B2 AlRu [No. 221], magnesium on the ruthenium site (Mg_Ru) by DFT (r2SCAN) (remark: not checked against measurements) -> isotropic elastic dipole (positive for lattice expansion) 8.0 eV
cubic BAs [No. 216], arsenic-on-boron antisite defect (As_B), minimum-energy configuration at every charge state by DD-r2SCAN (remark: not checked against measurements) -> principal value of the isotropic elastic dipole tensor, P, for q = +1 and EF = E_VBM (positive = expansive) 16.1 eV
zinc blende GaAs, tin on the gallium site (Sn_Ga), minimum-energy configuration at every charge state by DD-r2SCAN -> principal value of the isotropic elastic dipole tensor, P, for q = +1 and EF = E_VBM (positive = expansive) 5.7 eV
rock salt MgO, iron on the magnesium site (Fe_Mg), minimum-energy configuration at every charge state by DD-r2SCAN (remark: the supercell may bias an open shell's anisotropy; not checked against measurements) -> principal value of the isotropic elastic dipole tensor, P, for q = -1 and EF = E_VBM (positive = expansive) 5.7 eV
diamond cubic Si [Fd-3m], interstitial Cu, in its lowest form at each charge by hybrid DFT (HSE06) -> principal value of the isotropic elastic dipole tensor, P, for q = +1 and EF = E_VBM (positive = expansive) 3.8 eV
face-centered cubic Pt, palladium at a substitutional site (Pd_Pt) by DFT-PBEsol (remark: this method missed its lab check) -> isotropic elastic dipole (positive for lattice expansion) -1.1 eV
Ni [No. 225], oxygen in an interstitial position (O_i), in the lowest-energy configuration along its migration path by RPBE (remark: a rival form or path lies close; this method missed its lab check) -> isotropic elastic dipole (positive for lattice expansion) 14.5 eV
zinc blende AlAs [No. 216], cobalt on the aluminum site (Co_Al), minimum-energy configuration at every charge state by DFT (r2SCAN) (remark: not checked against measurements) -> principal value of the isotropic elastic dipole tensor, P, for q = -1 and EF = E_VBM (positive = expansive) -1.1 eV
face-centered cubic Al, chromium at a substitutional site (Cr_Al) by DFT-PBEsol (remark: this method missed its lab check) -> isotropic elastic dipole (positive for lattice expansion) -4.5 eV
B2 AlNi, germanium on the nickel site (Ge_Ni) by DFT (r2SCAN) (remark: not checked against measurements) -> isotropic elastic dipole (positive for lattice expansion) 8.3 eV
zinc-blende ZnS [F-43m], Ge on Zn's site, in its lowest form at each charge by DFT (r2SCAN) (remark: not checked against measurements) -> principal value of the isotropic elastic dipole tensor, P, for q = 0 (positive = expansive) 7.0 eV
CaF2-type CoSi2, indium on the cobalt site (In_Co) by RPBE (remark: not checked against measurements) -> isotropic elastic dipole (positive for lattice expansion) 21.5 eV
Rh [Fm-3m], Au on Rh's site by RPBE (remark: the same calculation in PBEsol missed its lab check) -> isotropic elastic dipole (positive for lattice expansion) 5.8 eV
zinc blende SiGe, potassium in an interstitial position (K_i), ordered alloy, at the energy minimum of the migration path by hybrid DFT (HSE06) (remark: a rival form or path lies close; not checked against measurements) -> principal value of the isotropic elastic dipole tensor, P, for q = +1 and EF = E_VBM (positive = expansive) 15.2 eV
Au [No. 225], rhodium at a substitutional site (Rh_Au) by DFT-PBEsol (remark: this method missed its lab check) -> isotropic elastic dipole (positive for lattice expansion) -3.9 eV
diamond-cubic Ge [Fd-3m], interstitial W, in the lowest form on its migration path by hybrid DFT (HSE06) (remark: a rival form or path lies close; the same calculation in r2SCAN missed its lab check) -> principal value of the isotropic elastic dipole tensor, P, for q = 0 (positive = expansive) 3.3 eV
face-centered cubic Ag, palladium at a substitutional site (Pd_Ag) by DFT-PBEsol (remark: this method missed its lab check) -> isotropic elastic dipole (positive for lattice expansion) -2.0 eV
3C-SiC, helium in an interstitial position (He_i), in the lowest-energy configuration along its migration path by DFT (r2SCAN) (remark: not checked against measurements) -> principal value of the isotropic elastic dipole tensor, P, for q = 0 (positive = expansive) 5.5 eV
Mo [Im-3m], In on Mo's site by DFT-PBEsol (remark: this method missed its lab check) -> isotropic elastic dipole (positive for lattice expansion) 6.4 eV
δ-TiN, hydrogen on the nitrogen site (H_N) by RPBE (remark: not checked against measurements) -> isotropic elastic dipole (positive for lattice expansion) -0.4 eV
Cu [No. 225], ruthenium at a substitutional site (Ru_Cu) by RPBE (remark: the same calculation in PBEsol missed its lab check) -> isotropic elastic dipole (positive for lattice expansion) 1.9 eV
rock-salt TiC [Fm-3m], Re on Ti's site by RPBE (remark: not checked against measurements) -> isotropic elastic dipole (positive for lattice expansion) -2.5 eV
bcc Ta, indium at a substitutional site (In_Ta) by DFT (r2SCAN) (remark: the same calculation in PBEsol missed its lab check) -> isotropic elastic dipole (positive for lattice expansion) 3.7 eV
NiSi2 [No. 225], indium on the silicon site (In_Si) by RPBE (remark: not checked against measurements) -> isotropic elastic dipole (positive for lattice expansion) 8.3 eV
BN [F-43m], vacancy of B, in its lowest form at each charge by DFT (r2SCAN) (remark: not checked against measurements) -> principal value of the isotropic elastic dipole tensor, P, for q = 0 (positive = expansive) 3.3 eV
B1 ZrN, hydrogen in an interstitial position (H_i), in the lowest-energy configuration along its migration path by RPBE (remark: not checked against measurements) -> isotropic elastic dipole (positive for lattice expansion) 4.6 eV
rock-salt TaC [Fm-3m], Zr on Ta's site by DFT-PBEsol (remark: not checked against measurements) -> isotropic elastic dipole (positive for lattice expansion) 6.2 eV
L12 ScAl3, tantalum on the scandium site (Ta_Sc) by DFT (r2SCAN) (remark: not checked against measurements) -> isotropic elastic dipole (positive for lattice expansion) -4.5 eV
cuprite (Cu2O), nitrogen on the oxygen site (N_O), minimum-energy configuration at every charge state by DFT (r2SCAN) (remark: not checked against measurements) -> principal value of the isotropic elastic dipole tensor, P, for q = -1 and EF = E_VBM (positive = expansive) -1.4 eV
fcc Ir [No. 225], carbon in an interstitial position (C_i), in the lowest-energy configuration along its migration path by DFT (r2SCAN) (remark: the same calculation in PBEsol missed its lab check) -> isotropic elastic dipole (positive for lattice expansion) 19.2 eV
cubic diamond (C), vanadium at a substitutional site, minimum-energy configuration at every charge state by hybrid DFT (HSE06) -> principal value of the isotropic elastic dipole tensor, P, for q = -1 and EF = E_VBM (positive = expansive) 33.1 eV